Simulation summary

| crystal | space group | theory | result |
|---|---|---|---|
| InMo3Te3 | P63/m | r2SCAN+rVV10 | bare conduction-electron plasma energy Ep 1.55 eV; smallest eigenvalue of the unscreened plasma frequency tensor 0.24 eV; energy of the lowest-lying plasmon 0.57 eV; onset of interband transitions 0.90 eV; width of the transparency window above the plasmon 0.33 eV; αs (opaque sample) 54 % |
| Rb4MnSbCl12 | P4/mmm, #123 | r2SCAN+U+rVV10 | DOS effective mass md* of the conduction band 1.2 m₀; 300 K effective density of conduction-band states NC 3.1e+19 per cm³; energy difference from the first conduction band to the next with the same spin 0.25 eV; effective mass of a hole (m*h) 7.0 m₀; mdh* 5.4 m₀; effective density of states in the valence band at 300 K 3.2e+20 per cm³ |
| Y7AlS5 | Cmcm, #63 | DFT (r2SCAN) | number of electrons outside the atoms per formula unit 0.17 |
| AgAu4Zn7 | P-1, #2 | DFT (r2SCAN) | density of electronic states at εF 0.22 per eV per atom |
| SrInGe | P6_3/mmc, #194 | DFT (r2SCAN) | 4p-projected electron count per Ge site in the occupied bands 3.4; centroid of the occupied Ge 4p PDOS (EF = 0) -2.60 eV |
| Mg4Au2Ga | R-3m, #166 | DFT (r2SCAN) | ρ × λ (worst axis) 15.3 ×10⁻¹⁶ Ω m² |
| SrPaNbO6 | P-31c, #163 | r2SCAN shifted to the HSE06 gap | E_onset (direct absorption, α = 1/μm) 5.09 eV; calculated absorption onset energy minus bandgap 0.12 eV; E_onset (direct absorption, α = 10/μm) 5.38 eV; direct absorption coefficient at 589 nm 0.00 per μm; η_max of an ideal 0.5 μm thick solar cell (direct transitions only) 0.0 % |
| CuMg30AlO32 | P4/mmm, #123 | DFT (r2SCAN) | shear modulus 127 GPa; Young's modulus 305 GPa; Poisson's ratio 0.20; ρ 3.72 g/cm^3; K 168 GPa; universal anisotropic index 0.22 |
| K4SiO4 | P2_1/c, #14 | DFT (r2SCAN) | linear pressure coefficient of Eg 134 meV/GPa; calculated band gap volume deformation potential -5.13 eV; calculated direct-gap volume deformation potential aV -5.42 eV; K 38.2 GPa |
| BaCuAsSe3 | P2_1/m, #11 | r2SCAN+rVV10 | splitting of the top two valence bands 0.33 eV |
| Y5AlBi2 | Pnma | r2SCAN+rVV10 | magnitude of the spin contribution to the yttrium magnetic moment in the presence of SOC 0.16 μB; total spin mag. moment incl. SO coupling 1.95 μB per formula unit |
| Ni2MnRhO6 | R3 | r2SCAN+U | shortest Mn–O bond length 1.91 angstrom; shortest Ni–O bond length 1.98 angstrom; shortest Rh–O bond length 1.98 angstrom |
| Mg30CoMnO32 | P4/mmm, #123 | r2SCAN+U | Mn quadrupolar coupling magnitude 0.524 MHz; highest-frequency Mn NQR line 0.154 MHz |
| MgNiRh2N | P4/mmm, #123 | DFT (r2SCAN) | nickel 3d density of states at the Fermi energy per eV per nickel atom 0.65; rhodium 4d density of states at the Fermi energy per eV per rhodium atom 0.82; nitrogen 2p density of states at the Fermi energy per eV per nitrogen atom 0.52 |
| Rb5NpO6 | C2/m, #12 | hybrid DFT (HSE06) | calculated energy band gap 3.29 eV |
| Ca7Mg2N6 | C2/m, #12 | r2SCAN shifted to the HSE06 gap | n∞ 2.32; ion-clamped dielectric constant 5.39; refractive index at 589 nm 2.55; birefringence Δn at long wavelengths 0.131; birefringence (λ = 589 nm) 0.232; E_onset (direct absorption, α = 1/μm) 2.31 eV |
| YRh2Ge2 | I4/mmm, #139 | DFT (r2SCAN) | 4d-projected electron count per Y site in the occupied bands 2.0; centroid of the occupied Y 4d PDOS (EF = 0) -2.85 eV; 4d-projected electron count per Rh site in the occupied bands 8.4; centroid of the occupied Rh 4d PDOS (EF = 0) -3.17 eV; 4s-projected electron count per Ge site in the occupied bands 1.3; centroid of the occupied Ge 4s PDOS (EF = 0) -9.74 eV |
| CaPuO2I | P21/m | hybrid DFT (HSE06) | calculated energy band gap 3.00 eV |
| K3CuCd2F9 | C2/m | DFT (r2SCAN) | valence-band separation Ev1 − Ev2 within the VBM spin channel 0.64 eV |
| Y3Au4Ga4 | Immm, #71 | DFT (r2SCAN) | Drude plasma frequency 4.59 eV; r.m.s. Fermi speed 6.52 ×10⁵ m/s; figure of merit ρ0λ 16.0 ×10⁻¹⁶ Ω m²; minimum plasma energy ħω_p 2.39 eV; maximum Drude plasma frequency 5.78 eV; ρ0λ along the best axis 10.2 ×10⁻¹⁶ Ω m² |
| VNi4Pt4 | P1, #1 | DFT (r2SCAN) | density of electronic states at εF 0.98 per eV per atom |
| Bi2TiO5 | Cmc2_1, #36 | DFT (r2SCAN) | ΔHf -2.07 eV/atom |
| Ra2AmTaO6 | I4/m | DFT (r2SCAN) | DOS effective mass md* of the conduction band 2.2 m₀; 300 K effective density of conduction-band states NC 8.3e+19 per cm³; energy difference from the first conduction band to the next with the same spin 1.70 eV; E_CBM(opposite spin) − E_CBM 1.47 eV; effective mass of a hole (m*h) 3.1 m₀; mdh* 4.7 m₀ |
| Y3Ir2PtSn3 | P-62m | DFT (r2SCAN) | calculated band gap with SOC 0.00 eV |